Within optB88-vdW, Ti2FeCu9 [P4/mmm] (remark: doubtful) is found to have a magnetic moment of 0.4 μ_B/atom. C10H16N2S2 [P-1] (P = 1 GPa) was studied in HSE06+D3, where its calculated min. direct gap equals 3.500 eV.